Relaxed structures from a DFT study of a free-standing (101) film of 5 cation layers cut from tetragonal (P42/nmc) ZrO2; indexed on a 3.6 × 3.6 × 5.2 Å cell, with 1 NH3 taken up on each face per 45 Å² cell

They can include metastable forms, forms that only their symmetry keeps from distorting, and reference structures, such as a clean host or a free molecule. Many lattices were held, and may come from another functional. Learned potentials proposed many of the starting structures, and made any amorphous part.

A film (6 H, 2 N, 40 O and 20 Zr atoms), relaxed in r2SCAN+rVV10:
68
Lattice="7.1895 0 0 3.5947 6.3247 0 0 0 31.3" pbc="T T F"
H 5.924 0.895 7.002
H 5.012 2.286 6.977
H 4.305 0.827 7.428
N 5.161 1.398 7.441
O 3.171 0.046 8.726
O 7.239 0.212 8.943
O 8.994 3.826 9.003
O 5.366 3.719 9.124
Zr 3.555 4.623 9.726
Zr 7.185 4.655 9.744
Zr 1.834 1.253 9.828
Zr 5.533 1.532 9.756
O 3.617 2.202 10.325
O 7.251 2.376 10.358
O 8.851 5.951 10.584
O 5.374 5.792 10.752
O 3.459 4.412 11.766
O 7.218 4.452 11.851
O 1.804 1.663 12.076
O 5.439 1.705 12.09
Zr 3.615 2.538 12.667
Zr 7.229 2.573 12.681
Zr 8.985 5.701 12.668
Zr 5.418 5.705 12.782
O 7.195 0.216 13.306
O 3.607 0.271 13.292
O 5.346 3.818 13.574
O 8.981 3.81 13.587
O 3.597 2.372 14.763
O 7.174 2.379 14.759
O 5.401 5.958 15.073
O 8.983 5.964 15.058
Zr 7.184 0.501 15.638
Zr 8.969 3.639 15.646
Zr 3.604 0.506 15.657
Zr 5.391 3.646 15.666
O 3.579 4.512 16.232
O 7.187 4.508 16.244
O 1.792 1.774 16.542
O 5.405 1.768 16.547
O 3.596 0.335 17.717
O 7.233 0.328 17.732
O 5.382 3.932 17.999
O 8.966 3.873 18.012
Zr 3.56 4.764 18.519
Zr 1.772 1.608 18.64
Zr 5.346 1.573 18.623
Zr 7.186 4.771 18.642
O 7.136 2.439 19.219
O 3.583 2.485 19.226
O 8.954 6.018 19.452
O 5.53 6.061 19.543
O 3.609 4.681 20.55
O 7.327 4.519 20.723
O 5.322 1.766 20.947
O 1.773 1.947 20.981
Zr 7.041 2.611 21.546
Zr 3.554 2.899 21.478
Zr 5.429 5.849 21.582
Zr 8.988 5.815 21.561
O 7.212 0.43 22.179
O 3.584 0.315 22.307
O 5.341 3.933 22.359
O 9.416 4.105 22.583
N 7.425 2.752 23.858
H 8.281 3.322 23.865
H 7.575 1.865 24.323
H 6.665 3.256 24.3
